First-principles data

1. Na3MgHP2O8 in P-1, neutral P vacancy, 45-atom cell: DD-r²SCANH theoretical gap between filled and empty levels 7.167 eV, net spin moment of the cell 1 μB, largest spin moment on one atom 0.866 μB
2. ScCuHfS4 in Imma, Cl substituting for S (next to 1 Cu, 1 Hf and 2 Sc), 1 in 16: PBEsol theoretical gap between filled and empty levels 0.000 eV
3. Hf2Sn2S5Se3 in Pm, Te substituting for S (site 3 of 5), 20% Te: HSE06+D3(BJ) theoretical gap between filled and empty levels 0.167 eV
4. KH2CoPO5 in Pmn21, As substituting for P, 1 in 4: PBEsol theoretical gap between filled and empty levels 0.095 eV
5. BiGaO3 in Pmc21, orthorhombic, germanium dopant on a bismuth site (GeBi), 1 in 6: HSE06 theoretical gap between filled and empty levels 1.327 eV, net spin moment of the cell 1 μB, largest spin moment on one atom 0.184 μB
6. ZrSiO4 (zirconium orthosilicate) in I41/amd, tetragonal, chromium dopant on a zirconium site (CrZr), 1 in 6: HSE06 theoretical gap between filled and empty levels 1.541 eV, net spin moment of the cell 2 μB, largest spin moment on one atom 2.195 μB
7. In2AlPAs2 in P3m1, trigonal, germanium dopant on an aluminum site (GeAl) (next to 1 As and 3 P), 1 in 8: PBEsol (remark: doubtful: the moment doesn't fit the electron count, so bands are partly filled on this k-mesh) theoretical gap between filled and empty levels 0.000 eV
8. chalcopyrite copper indium diselenide in I-42d, tetragonal, beryllium dopant on a copper site (BeCu), 25% Be: PBEsol theoretical gap between filled and empty levels 0.000 eV
9. PbCdSn2Se4 in Pm, monoclinic, neutral tin vacancy (VSn) (site 1 of 2), 32-atom cell: rVV10 theoretical gap between filled and empty levels 0.000 eV
10. Ba2CaCr2O6 in I4/mmm, neutral Cr vacancy, 44-atom cell: HSE06 theoretical gap between filled and empty levels 1.761 eV, net spin moment of the cell 18 μB, largest spin moment on one atom 2.509 μB
11. HfPdSi in Pnma, Zr substituting for Hf, 1 in 16: HISS theoretical gap between filled and empty levels 0.000 eV
12. K3NaAu2Bi2 in Pm, monoclinic, zinc dopant on a gold site (ZnAu), 1 in 8: HSE06 theoretical gap between filled and empty levels 0.000 eV
13. Mo2S3Se in R3m, rhombohedral, neutral molybdenum vacancy (VMo) (site 4 of 4), 36-atom cell: r²SCAN-L theoretical gap between filled and empty levels 0.000 eV
14. ReGe11N12O6 in P1, triclinic: PBE0 theoretical gap between filled and empty levels 2.494 eV, largest spin moment on one atom 0.456 μB
15. Cu2CdGeSe3Te in Cm, monoclinic, bismuth dopant on a tellurium site (BiTe), 1 in 4: LDA theoretical gap between filled and empty levels 0.000 eV
16. In2Ge2O7 (indium germanate) in Fd-3m, cubic, rhenium dopant on an indium site (ReIn), 1 in 8: r²SCAN+D3(BJ) theoretical gap between filled and empty levels 0.000 eV
17. SnGe5 in P3m1, neutral Ge vacancy (site 7 of 10), 48-atom cell: HISS (remark: doubtful: the moment doesn't fit the electron count, so bands are partly filled on this k-mesh) theoretical gap between filled and empty levels 0.000 eV, net spin moment of the cell 1 μB, largest spin moment on one atom 0.097 μB
18. Y3Sc2InN6 in P2/m, monoclinic, carbon dopant on a nitrogen site (CN) (next to 2 Sc and 4 Y), 1 in 12: r²SCAN+D3(BJ)-ATM theoretical gap between filled and empty levels 0.000 eV
19. InGa3PSb3 in Amm2, orthorhombic, selenium dopant on an antimony site (SeSb) (next to 3 Ga and 1 In), 1 in 12: WC theoretical gap between filled and empty levels 0.000 eV
20. SnSb4Se7 in P21/m, monoclinic, neutral selenium vacancy (VSe) (site 7 of 7), 48-atom cell: LDA theoretical gap between filled and empty levels 0.187 eV
21. Mg3Zn3S4Se2 in P3m1, trigonal, phosphorus dopant on a sulfur site (PS) (site 3 of 4), 6.25% P: HSE06 theoretical gap between filled and empty levels 0.000 eV
22. YAsS in Pnma, orthorhombic: r2SCAN theoretical gap between filled and empty levels 0.107 eV
23. SnGeTe2 in Cm, monoclinic, indium dopant on a tin site (InSn) (site 3 of 4), 1 in 12: r2SCAN theoretical gap between filled and empty levels 0.000 eV
24. BGO (BGO), palladium dopant on a germanium site (PdGe), 1 in 6: HSE06 theoretical gap between filled and empty levels 1.473 eV, net spin moment of the cell 2 μB, largest spin moment on one atom 0.743 μB
25. BeCu2SiTe4 in I-42m, tetragonal, bismuth dopant on a tellurium site (BiTe), 1 in 16: HSE06 theoretical gap between filled and empty levels 0.000 eV
26. Sb6Se2Te7 in P1, triclinic: MS0 theoretical gap between filled and empty levels 0.096 eV
27. B6P3AsSb2 in Cm, monoclinic, neutral antisite arsenic on the boron sublattice (AsB) (next to 1 P), 36-atom cell: PBEsol theoretical gap between filled and empty levels 0.000 eV
28. SnSi5Ge6 in P2, monoclinic, neutral interstitial silicon (Si_i), 24-atom cell: LDA theoretical gap between filled and empty levels 0.000 eV
29. Cd2Hg4STe5 in P3m1, trigonal, neutral antisite sulfur on the tellurium sublattice (STe) (site 5 of 5), 36-atom cell: r2SCAN theoretical gap between filled and empty levels 0.000 eV
30. Al3NPAs in P1: HSE06 theoretical gap between filled and empty levels 0.140 eV
31. Cd4Zn4S5Te3 in P3m1, trigonal, neutral zinc vacancy (VZn) (next to 3 S and 1 Te), 48-atom cell: vdW-DF2 (remark: doubtful: the moment doesn't fit the electron count, so bands are partly filled on this k-mesh) theoretical gap between filled and empty levels 0.000 eV
32. TiRhCuSn in F-43m, cubic, neutral antisite titanium on the copper sublattice (TiCu), 32-atom cell: vdW-DF2 (remark: doubtful: the moment doesn't fit the electron count, so bands are partly filled on this k-mesh) theoretical gap between filled and empty levels 0.000 eV